Formula	System	Method	Remark	Energy of adsorption, negative when adsorption is favorable [eV]
AlMe2Cl adsorbed on bare α-quartz SiO2(0001), closed by siloxane bridges	coverage 0.70 per nm², intact	RPA+rSE@PBEsol//r²SCAN+rVV10	not checked against measurements; counts from the monomer, though the vapour can be largely dimers	-0.55
ZrCl₄ adsorbed on Si(100)-(2×1) with one OH and one H per dimer, all OH on the same side of the row	associative (non-dissociative) adsorption at 0.85 nm⁻²	CCSD(T)-corrected RPA+rSE//r²SCAN+rVV10	not checked against measurements	-1.35